When CsMgAlF6 (Imma) is calculated with r2SCAN meta-GGA, the occupied Cs p-band center is -4.38 eV and the F p-band minimum minus Cs p-band maximum is -0.72 eV. We ran r2SCAN meta-GGA on α-CsHF2 (I4/mcm) and found that its occupied Cs p-band center is -4.30 eV. We ran r2SCAN meta-GGA on Cs2HfF6 (P-3m1) and found that its occupied Cs p-band center is -3.83 eV. When cubic Cl$_{3}$CsSr (#221) is calculated with r2SCAN+rVV10, the occupied Cs p-band center is -6.12 eV and the Cl p-band minimum minus Cs p-band maximum is 4.66 eV. We ran r2SCAN meta-GGA on Cs$_{2}$F$_{6}$Si (#225) and found that its occupied Cs p-band center is -4.03 eV and its F p-band minimum minus Cs p-band maximum is -1.55 eV. We ran r2SCAN meta-GGA on BCsF$_{4}$ (#137) and found that its occupied Cs p-band center is -3.43 eV and its width of the forbidden energy range directly above the cesium p band is 1.30 eV.